We ran rev-vdW-DF2//r2SCAN+rVV10 on the reaction Mg(C5H5)2(g) → MgC5H5* + C5H5* (dissociative adsorption; MgC5H5 goes to the Ga atom and C5H5 to the N atom) at two top atoms that face each other across a trough (bare Ga and bare N) on clean GaN (11-20) (1.14 nm² surface cell) (remark: not checked against measurements; one fragment hasn't reached its own site) and found that its energy change on going from the separated reactants to the product is -0.51 eV.

When the reaction Ni(iPr-amd)* → Ni(CH3CH(CH3)NC(CH3)NC(CH3)CH3)* + H* on Al-terminated NiAl(100) (iPr-amd: N,N'-diisopropylacetamidinate) is calculated with RPBE//rev-vdW-DF2 (remark: this method puts whole depositions too far uphill), the reaction energy at infinite separation of the adsorbed species is -0.58 eV.

We ran r2SCAN+rVV10//rev-vdW-DF2 on the reaction MoO2Cl2* + SiCl3* → MoO2Cl* + SiCl4* on Si-terminated Mo5Si3(110) (remark: this method puts whole depositions too far uphill) and found that its reaction energy at infinite separation of the adsorbed species is 0.80 eV.

We ran rev-vdW-DF2//r2SCAN+rVV10 on the reaction O-H* + Si2Cl6 → O-Si(SiCl3)Cl2* + HCl (first ligand exchange; SiCl3 = trichlorosilyl) on hydroxylated anatase TiO2(001) surface with a terminal OH density of 4.7 nm⁻² (1.28 nm² surface cell) (remark: not checked against measurements; other bonds change too) and found that its reaction energy ΔE, separated reactants → separated products is -0.07 eV, its pre-desorption reaction energy, from separated reactants to adsorbed products is -0.07 eV and its product desorption energy is 0.00 eV.

We ran rev-vdW-DF2 on HCOOH* → HCOO* + H* on Ru(10-15) with 2.4 Me-amd per nm² (1.69 nm² cell, Me-amd: N,N'-dimethylacetamidinate) (remark: not checked against measurements) and found that its reaction energy at infinite separation of the adsorbed species is -1.19 eV.

When the reaction Si-H + H2S → Si-SH + H2 of one molecule with one Si-H bond in a-SiC:H with 42 at.% H (modeled as Si40C44H60) (cleavage of one 1.5 Å bond chosen for a low-lying transition state, between an attacked Si bonded to 1 H and 3 C and a leaving H bonded to 1 Si) is calculated with r2SCAN+rVV10 (remark: this method missed its lab check on reaction energies; the glass is a bond-switching model), the overall reaction energy from the separated molecule and glass to the reacted glass and gaseous by-product (negative if exothermic) is -0.48 eV.

We ran rev-vdW-DF2 on HCHO(a) → HCO(a) + H(a) on Ti5Si3(0001)-Si/Ti (remark: not checked against measurements; the program warned about an electronic state) and found that its reaction energy at infinite separation of the adsorbed species is -1.19 eV.

We ran RPBE//rev-vdW-DF2 on SiH3Cl* → SiH2Cl* + H* on Cl-precovered, Si-terminated tetragonal WSi2(112) (8.0 Cl/nm²) (surface cell area 1.24 nm²) (remark: not checked against measurements; the surface itself rearranges; the layer rearranges into a lower form than its reference; the layer rearranges into a higher form than its reference, and a lower one may exist; the layer has a lower arrangement that the search missed; may include a further rebuilding of the surface) and found that its reaction energy at infinite separation of the adsorbed species is 0.50 eV.

When cyclo[CH2CH2CH2CH2CH2CH2CH2CH]* + * → cyclo[CH2CH2CH2CH2CH2CH2CHCH]* + H* over Ir(100) is calculated with rev-vdW-DF2 (remark: not checked against measurements), the reaction energy at infinite separation of the adsorbed species is -0.75 eV.

We ran RPBE//rev-vdW-DF2 on the reaction Ru(acac)(CO)2* → Ru(acac)(CO)* + CO* on Al/Ru-terminated RuAl(110) (acac: acetylacetonate) (remark: this method puts whole depositions too far uphill) and found that its reaction energy at infinite separation of the adsorbed species is -0.17 eV.

When the etch step (*Si)SiF3 + F2(g) → *SiF + SiF4(g) (F2 breaking the last Si-Si back bond; once the site has reacted with 2 HF) on H-Si(110) surface with each top Si atom singly terminated (1.25 nm² surface cell) is calculated with r2SCAN+rVV10 (remark: not checked against measurements; may include the relief of strain in an etched pit), the overall reaction energy (isolated reactants to isolated products) is -9.19 eV.

When the reaction O-Sn(tBu)(NMe2)2* + H2O → O-Sn(tBu)(NMe2)(OH)* + HNMe2 (co-reactant's ligand exchange; following O-H* + Sn(tBu)(NMe2)3 → O-Sn(tBu)(NMe2)2* + HNMe2; the grafted Sn is bonded to one O of the surface) on rutile SnO2(110), hydroxylated with 4.7 terminal OH/nm² and 4.7 bridging OH/nm² (1.29 nm² surface cell) is calculated with RPBE//r2SCAN+rVV10 (remark: not checked against measurements; other bonds change too; sensitive to the slab's thickness), the reaction energy ΔE, separated reactants → separated products is -0.80 eV, the pre-desorption reaction energy, from separated reactants to adsorbed products is -0.22 eV and the product desorption energy is -0.58 eV.

We ran r2SCAN+rVV10 on the reaction SiH3* + H* → SiH4(g) (recombinative desorption) at an adatom and the nearest rest atom (N-SiH3 and In-H) on 2×2-reconstructed InN(0001) with N adatoms and H termination outside the reaction site (1.30 nm² surface cell) (remark: not checked against measurements; the reference surface relaxed to a lower form) and found that its surface reaction energy excluding product desorption is 2.80 eV.

We ran RPBE//r2SCAN+rVV10 on the etch step (*N)(*O)2Si(NH2) + HF(g) + NH3(g) → (*O)2SiF(NH2) + *NH + NH3(g) (HF breaking the Si-N back bond, with NH3 as the proton's relay) on amorphous Si2N2O with 1.7 NH2, 3.4 OH and 3.4 NH per nm² (at the Si that starts bonded to O at 1.63, O at 1.64, N at 1.71 and N at 1.72 Å, whose 1.72 Å bond breaks, 1.18 nm² cell) (remark: not checked against measurements; one patch of a glass that a learned potential made; one site of one small amorphous model; the surface is metastable, as it has a lower form) and found that its reaction energy from separated reactants to separated products at the most favorable site found is -0.09 eV.

We ran r2SCAN+rVV10//rev-vdW-DF2 on the reaction H2* → 2 H* on Si-terminated Mo3Si(110) precovered with 17.7 H per nm² (surface cell area 1.35 nm²) (remark: not checked against measurements; an adsorbed state may be short-lived; the layer rearranges into a higher form than its reference, and a lower one may exist; the search may have missed a lower arrangement of the layer) and found that its reaction energy at infinite separation of the adsorbed species is 0.23 eV.

When cyclo[CH2CH2CH2CH2CH]* → cyclo[CH2CH2CH2CHCH]* + H* on Al/Cu-terminated θ-CuAl2(101) is calculated with optB88-vdW//rev-vdW-DF2 (remark: not checked against measurements), the reaction energy at infinite separation of the adsorbed species is 0.57 eV.

When the reaction Ta-O + CH3OH → Ta-OCH3 + H-O of one molecule with one Ta-O bond in a-Ta2O5 (attack at Ta 6-fold coordinated by O, leaving O 2-fold coordinated by Ta with a 171° bond angle, one 1.97 Å bond chosen for low TS and product energies) is calculated with PBE0-D3(BJ) on r2SCAN+rVV10 geometries (remark: the same calculation in r2SCAN+rVV10 missed its lab check on reaction energies; a learned potential made the glass; other bonds change too; the search is unsure in glasses with a metal; the attacked bond doesn't fully break), the ΔE_rxn (vs. free molecule + empty glass, negative = favourable) is -0.65 eV.

When *Co(CH2CHCH2)(CO)3 → *Co(CH2CHCH)(CO)3 + *H over Co(0001) is calculated with rev-vdW-DF2 (remark: this method puts whole depositions too far uphill; a ligand is bound by another atom than usual), the reaction energy at infinite separation of the adsorbed species is -0.42 eV.

When the etch step HCl(g) → Cl (on 2 Sr) + H (on 1 OH), with the surface's Sr-O parted (HCl splitting its H-Cl bond, starting over Sr and O) on SrO-terminated tetragonal SrTiO3(001), hydroxylated with 3.3 μ2-OH (Sr–OH–Sr) and 3.3 lattice OH nm⁻² (1.21 nm² surface cell) is calculated with ωB97M-V//r2SCAN+rVV10 (remark: not checked against measurements; the surface is metastable, as it has a lower form), the energy change from the separated reactants to the product is -1.75 eV and the reaction energy of the same dissociation from separated reactants to the lowest-energy product found (bonding may differ from the equation) is -2.15 eV.

We ran optB88-vdW//rev-vdW-DF2 on the elementary reaction cyclo[CH(SiH)CHCHCHCH]_ads → cyclo[CH(Si)CHCHCHCH]_ads + H_ads over Mo/Si-terminated tetragonal-phase MoSi2(110) (remark: not checked against measurements) and found that its reaction energy at infinite separation of the adsorbed species is 0.31 eV.

We ran RPBE//rev-vdW-DF2 on the reaction Al(acac)I* → AlI* + acac* on Al/Cu-terminated η2-CuAl(001) (axes b < c < a) (acac: acetylacetonate) (remark: this method puts whole depositions too far uphill) and found that its reaction energy at infinite separation of the adsorbed species is 0.63 eV.

We ran RPBE//r2SCAN+rVV10 on the ligand transfer F* + HCl → Cl* + HF, which hands Cl to the added Zn atom (originally bonded to 5 F) on ZnF2(110) surface with one added formula unit of ZnF2 (1.65 nm² surface cell) (remark: not checked against measurements; the product has a lower form) and found that its overall reaction energy, separated reactants to separated products is -0.59 eV and its E_des of the gaseous product is 0.16 eV.

We ran optB88-vdW//rev-vdW-DF2 on the dissociation of adsorbed Ta(CH3)(NH)Cl2 to adsorbed Ta(NH)Cl2 and CH3 on N-terminated ε-TaN(10-11) (remark: this method puts whole depositions too far uphill) and found that its reaction energy at infinite separation of the adsorbed species is -0.56 eV.

We ran r2SCAN+rVV10 on the reaction Si-O + HCl → Si-Cl + H-O of one molecule with one Si-O bond in amorphous Si28B6P4O75 (BPSG, 3 B : 2 P : 14 Si) (typical-bond average, N = 3) (remark: this method missed its lab check on reaction energies; the glass is a bond-switching model; at some sites the attacked bond doesn't fully break) and found that its ΔE_rxn (vs. free molecule + empty glass, negative = favourable) is 1.09 eV.

When the ligand transfer F* + HI → I* + HF, which hands I to a top Ga atom (originally bonded to 5 F) on five-coordinate site of GaF3(01-12) (2.01 nm² surface cell) is calculated with RPBE//r2SCAN+rVV10 (remark: not checked against measurements; the product has a lower form), the overall reaction energy, separated reactants to separated products is 0.72 eV and the E_des of the gaseous product is 0.21 eV.

We ran RPBE//rev-vdW-DF2 on W(C6H6)* + O* → W* + cyclo[CH(O)CHCHCHCHCH]* on W(110) (remark: this method puts whole depositions too far uphill; an adsorbate's ring lies on the surface, and has nearly left its metal) and found that its reaction energy at infinite separation of the adsorbed species is 1.72 eV.

When CH3O(a) → HCHO(a) + H(a) on HfN(100)-Hf/N is calculated with RPBE//rev-vdW-DF2 (remark: not checked against measurements), the reaction energy at infinite separation of the adsorbed species is 0.39 eV.

We ran r2SCAN+rVV10//rev-vdW-DF2 on the surface reaction CH3CH2OH* → CH3CH2O* + H* over Rh(111) in the presence of 1.9 adsorbed acac groups per nm² (1.57 nm² cell, acac: acetylacetonate) (remark: not checked against measurements; the slab's lower magnetic state isn't used) and found that its reaction energy at infinite separation of the adsorbed species is 0.06 eV.

We ran rev-vdW-DF2 on the surface reaction CH3C_ads → CH2C_ads + H_ads on NiSi(010) terminated by both Ni and Si atoms (axis convention b < a < c) (remark: not checked against measurements) and found that its reaction energy at infinite separation of the adsorbed species is -0.18 eV.

We ran HSE06-D3(BJ)//r2SCAN+rVV10 on the reaction Ga(CH3)2* + H* → GaCH3* + CH4(g) (elimination from an adsorbed fragment; the group's CH3 leaves with the other site's H) at the two atoms of one dimer (Ge-Ga(CH3)2 and Ge-H) on otherwise H-passivated Si(001)-(2 × 1) surface (2.36 nm² supercell) (remark: not checked against measurements) and found that its reaction energy ΔE with the products at infinite separation is 0.72 eV, its surface reaction energy before desorption of the gaseous product is 0.53 eV and its gaseous product desorption energy is 0.19 eV.

When the etch step *OH + *OH → *O + H2O(g) (H2O forming from OH and a neighbouring OH; once the site has reacted with 2 HBr) on bare IrO2(110) (1.20 nm² cell) is calculated with r2SCAN+rVV10 (remark: not checked against measurements; a structure isn't fully relaxed; the initial surface may have a lower form), the ΔE_rxn (to separated products) is 3.79 eV.

We ran rev-vdW-DF2 on H* + NiHCl* → H2* + NiCl* on Al-terminated Ni2Al3(10-11) (remark: this method puts whole depositions too far uphill) and found that its reaction energy at infinite separation of the adsorbed species is 0.77 eV.